Compound, System, Theory, Remark, C 1s binding energy shift with respect to C bound to 3 H and one N in gaseous CpHf(NMe2)3 after addition of the adsorbate-free surface's work function [eV]
(0001) surface of ruthenium with every fcc hollow occupied by one hydrogen atom, "C atom (in C11H24HfN3, which has no bond to the surface; bonded to 3 H and N; 7.1 Å above the adsorbate-free surface's top heavy atom; one of 5 alike) of reacted HfCp(NMe2)3 (turned into C11H24HfN3 (with H from the slab, with no bond to the surface)), surface coverage 0.99 nm⁻²", RPBE ΔSCF on r2SCAN+rVV10 geometries, "not checked against measurements; other products may be lower; the hole is probably overscreened in this small cell; a charge-transfer final state, so the main line may lie higher", 1.24